compound	space group	functional	band gap pressure coefficient [meV/GPa]	calculated derivative of the band gap with respect to ln V [eV]	calculated hydrostatic deformation potential of the lowest direct gap (dE/d ln V) [eV]	bulk modulus −V(∂P/∂V) [GPa]
Sn2SrTe3	P-3m1	r2SCAN+rVV10	-41.7	1.77	1.77	42.5